r2SCAN gives a (110)-oriented surface of yttrium aluminum garnet (YAG) (terminated by a half-occupied layer of Al, with O beneath, from the bulk band edges) an ionization potential of 7.12 eV.
r2SCAN+rVV10 with HSE06 band edges gives the In_Sr defect in strontium indium sulfide (Fddd, No. 70) (Wyckoff site 16f, x = 0.12, y = 0.37, z = 0.12) a number of unpaired electrons (q = +1) of 0.00, a number of unpaired electrons (q = 0) of 1 and a number of unpaired electrons (q = -1) of 0.00.
r2SCAN predicts that the (Zr_Hf + F_O) complex in monoclinic hafnium oxide (P2₁/c, No. 14) has a lowest energy found at a separation of 3.57 Å relative to the nearest-neighbor pair (charge state +1) of 0.01 eV, a lowest energy found at a separation of 3.73 Å relative to the nearest-neighbor pair (charge state +1) of 0.01 eV, a lowest energy found at a separation of 3.92 Å relative to the nearest-neighbor pair (charge state +1) of 0.02 eV, a lowest energy found at a separation of 4.28 Å relative to the nearest-neighbor pair (charge state +1) of 0.01 eV, a lowest energy found at a separation of 4.52 Å relative to the nearest-neighbor pair (charge state +1) of 0.01 eV and a lowest energy found at a separation of 4.77 Å relative to the nearest-neighbor pair (charge state +1) of 0.01 eV.
r2SCAN+U+rVV10 predicts that CaCo2Cl6 (C2/m) has a volume of 26.2 A^3/atom.